electron-impact fragmentation of TaCl3(OH) gas into the cation TaCl2(OH)⁺ and the atomic anion Cl⁻ by r²SCAN-D4//ωB97X-D3(BJ) (remark: not checked against measurements) -> thermodynamic threshold energy at 0 K 7.90 eV
FeO⁻ + Cl dissociation channel of electron attachment to an isolated FeOCl molecule by PBE0-D3(BJ)//ωB97X-D3(BJ) (remark: not checked against measurements; a ground state's spin is unsure) -> thermodynamic threshold energy at 0 K 2.61 eV
gas-phase dissociative ionization e⁻ + SiMe3(vinyl) → SiMe3 + C2H3⁺ + 2 e⁻ by PBE0-D3(BJ)//ωB97X-D3(BJ) (remark: not checked against measurements) -> thermodynamic threshold energy at 0 K 12.82 eV
the gas-phase dissociative electron attachment e⁻ + GeH3(NEtMe) → GeH3 + NEtMe⁻ by PBE0-D3(BJ)//ωB97X-D3(BJ) (remark: not checked against measurements) -> thermodynamic threshold energy at 0 K 2.34 eV